Computed values

| crystal | method | result |
|---|---|---|
| pseudomorphic Ta on Al(111) | r2SCAN+rVV10 | lower in-plane principal strain of the pseudomorphic layer, reference its own bcc (110) (tensile +) -14.4 %; major principal misfit strain vs its own bcc (110) (positive = tensile) 4.9 %; epitaxial strain relative to fcc (111) at the same volume per atom (positive = tensile) -3.9 % |
| coherent epitaxial Fe film on Ag(110) | r2SCAN+rVV10 | lower principal misfit strain (positive if stretched) (against fcc (110) at the same volume per atom) 13.3 %; higher principal misfit strain (positive if stretched) (against fcc (110) at the same volume per atom) 13.4 % |
| coherent epitaxial Pd film on V(110) | r2SCAN+rVV10 | lower principal misfit strain (positive if stretched) (against its own fcc (111)) -11.7 %; higher principal misfit strain (positive if stretched) (against its own fcc (111)) 8.2 %; ε_∥ relative to bcc (110) at the same atomic volume (+ tensile, − compressive) -3.6 % |
| coherent epitaxial Ti film on Mo(110) | r2SCAN+rVV10 | lower principal misfit strain (positive if stretched) (against its own hcp (0001)) -12.3 %; higher principal misfit strain (positive if stretched) (against its own hcp (0001)) 7.4 %; ε_∥ relative to bcc (110) at the same atomic volume (+ tensile, − compressive) -3.3 % |
| coherent epitaxial Ru film on V(110) | r2SCAN+rVV10 | lower principal misfit strain (positive if stretched) (against its own hcp (0001)) -9.9 %; higher principal misfit strain (positive if stretched) (against its own hcp (0001)) 10.3 %; ε_∥ relative to bcc (110) at the same atomic volume (+ tensile, − compressive) -0.6 % |
| coherent epitaxial Ru film on Mo(110) | r2SCAN+rVV10 | lower principal misfit strain (positive if stretched) (against its own hcp (0001)) -4.8 %; higher principal misfit strain (positive if stretched) (against its own hcp (0001)) 16.6 %; ε_∥ relative to bcc (110) at the same atomic volume (+ tensile, − compressive) 5.1 % |
| coherent epitaxial Pt film on W(110) | r2SCAN+rVV10 | lower principal misfit strain (positive if stretched) (against its own fcc (111)) -7.0 %; higher principal misfit strain (positive if stretched) (against its own fcc (111)) 13.9 %; ε_∥ relative to bcc (110) at the same atomic volume (+ tensile, − compressive) 1.5 % |
| pseudomorphic Fe on TiN(111) with a full monolayer of O on the next N sites | r2SCAN+rVV10 | lower in-plane principal strain of the pseudomorphic layer, reference its own bcc (110) (tensile +) 4.6 %; major principal misfit strain vs its own bcc (110) (positive = tensile) 28.1 %; epitaxial strain relative to fcc (111) at the same volume per atom (positive = tensile) 17.4 % |
| pseudomorphic Pt on V(110) | r2SCAN+rVV10 | lower principal misfit strain (positive if stretched) (against its own fcc (111)) -12.5 %; higher principal misfit strain (positive if stretched) (against its own fcc (111)) 7.2 %; ε_∥ relative to bcc (110) at the same atomic volume (+ tensile, − compressive) -4.5 % |
| pseudomorphic W on bare θ-TaN(0001), ending in Ta | r2SCAN+rVV10 | lower in-plane principal strain of the pseudomorphic layer, reference its own bcc (110) (tensile +) -7.3 %; major principal misfit strain vs its own bcc (110) (positive = tensile) 13.5 %; epitaxial strain relative to fcc (111) at the same volume per atom (positive = tensile) 4.0 % |
| pseudomorphic Nb on Al(111) | r2SCAN+rVV10 | lower in-plane principal strain of the pseudomorphic layer, reference its own bcc (110) (tensile +) -14.4 %; major principal misfit strain vs its own bcc (110) (positive = tensile) 4.9 %; epitaxial strain relative to fcc (111) at the same volume per atom (positive = tensile) -3.9 % |
| pseudomorphic V film on monolayer WS2 | r2SCAN+rVV10 | lower in-plane principal strain of the pseudomorphic layer, reference its own bcc (110) (tensile +) 6.6 %; major principal misfit strain vs its own bcc (110) (positive = tensile) 30.5 %; epitaxial strain relative to fcc (111) at the same volume per atom (positive = tensile) 19.6 % |
| coherent epitaxial Ta film on Au(111) | r2SCAN+rVV10 | lower in-plane principal strain of the pseudomorphic layer, reference its own bcc (110) (tensile +) -12.0 %; major principal misfit strain vs its own bcc (110) (positive = tensile) 7.8 %; epitaxial strain relative to fcc (111) at the same volume per atom (positive = tensile) -1.2 % |
| pseudomorphic Fe on Co(0001) | r2SCAN+rVV10 | lower in-plane principal strain of the pseudomorphic layer, reference its own bcc (110) (tensile +) -13.7 %; major principal misfit strain vs its own bcc (110) (positive = tensile) 5.7 %; epitaxial strain relative to fcc (111) at the same volume per atom (positive = tensile) -3.1 % |
| pseudomorphic W on monolayer WSe2 | r2SCAN+rVV10 | lower in-plane principal strain of the pseudomorphic layer, reference its own bcc (110) (tensile +) 4.4 %; major principal misfit strain vs its own bcc (110) (positive = tensile) 27.8 %; epitaxial strain relative to fcc (111) at the same volume per atom (positive = tensile) 17.1 % |
| coherent epitaxial Ni film on Ta(110) | r2SCAN+rVV10 | lower principal misfit strain (positive if stretched) (against its own fcc (111)) 9.7 %; higher principal misfit strain (positive if stretched) (against its own fcc (111)) 34.4 %; ε_∥ relative to bcc (110) at the same atomic volume (+ tensile, − compressive) 19.8 % |
| pseudomorphic V on Ni(111) | r2SCAN+rVV10 | lower in-plane principal strain of the pseudomorphic layer, reference its own bcc (110) (tensile +) -17.6 %; major principal misfit strain vs its own bcc (110) (positive = tensile) 0.9 %; epitaxial strain relative to fcc (111) at the same volume per atom (positive = tensile) -7.5 % |